Compound & Space group & System & Method & Result \\
\hline
Ga3AlAs2Sb2 & No. 25 & (100) biaxial strain, ε = +1.6% & MACE-MPA-0+D3(BJ) (machine-learned potential) & lowest Γ-point phonon frequency excluding acoustic modes (imaginary reported as negative) 53.02 cm^-1 \\
CsMgBeI5 & No. 1 & - & PET-MAD-S 1.6 (machine-learned potential) & lowest Γ-point phonon frequency excluding acoustic modes (imaginary reported as negative) 28.09 cm^-1 \\
SrPt3Cu2 & No. 191 & - & DFT (PBEsol) & lowest Γ-point phonon frequency excluding acoustic modes (imaginary reported as negative) 64.67 cm^-1; phonon contribution to the basal-plane electrical resistivity at 300 K 26.15 micro-ohm cm; c-axis ρe-ph at 300 K 17.87 micro-ohm cm; electron-phonon interaction constant lambda 0.261; electronic mean free path ℓ at 300 K 9.311 nm \\
Ta3W2Mo & No. 10 & - & DFT (r2SCAN) & lowest Γ-point phonon frequency excluding acoustic modes (imaginary reported as negative) 100.7 cm^-1 \\
AlSiSe & No. 166 & - & r²SCAN+rVV10 & lowest Γ-point phonon frequency excluding acoustic modes (imaginary reported as negative) 56.21 cm^-1; isotropic average of the lattice thermal conductivity tensor at 300 K 25.59 W/mK; lattice thermal conductivity perpendicular to the c axis at 300 K 37.24 W/mK; average lattice thermal conductivity of the isotopically pure crystal at 300 K 28.32 W/mK \\
Mg3In2O6 & No. 160 & - & PET-MAD-S 1.6 (machine-learned potential) & lowest Γ-point phonon frequency excluding acoustic modes (imaginary reported as negative) 60.24 cm^-1 \\
BaSrGe4As4 & No. 10 & in the unit cell of BaSrGe4P4 & rVV10 & lowest Γ-point phonon frequency excluding acoustic modes (imaginary reported as negative) 62.91 cm^-1 \\
NaLaTi2O6 & R3 & - & DFT (PBEsol) & lowest Γ-point phonon frequency excluding acoustic modes (imaginary reported as negative) 33.41 cm^-1; mean clamped-ion dielectric constant 6.340; directionally averaged long-wavelength refractive index 2.518; linear birefringence (e-ray index minus o-ray index) -0.058 \\
PdAg3N & Pm-3m & - & DFT (PBEsol) & lowest Γ-point phonon frequency excluding acoustic modes (imaginary reported as negative) 92.91 cm^-1 \\
InGa5P5Sb & No. 156 & +2.4% (0001) biaxial strain, out-of-plane dimension fixed & GFN1-xTB (tight binding) & lowest Γ-point phonon frequency excluding acoustic modes (imaginary reported as negative) 30.26 cm^-1 \\
Y2ZnGeN4 & No. 82 & in the unit cell of Sc2ZnGeN4 & DFT (r2SCAN) & lowest Γ-point phonon frequency excluding acoustic modes (imaginary reported as negative) 106.5 cm^-1 \\
Sc2FeCuCo4C2 & No. 139 & P = 2 GPa & DFT (PBEsol) & lowest Γ-point phonon frequency excluding acoustic modes (imaginary reported as negative) 78.25 cm^-1 \\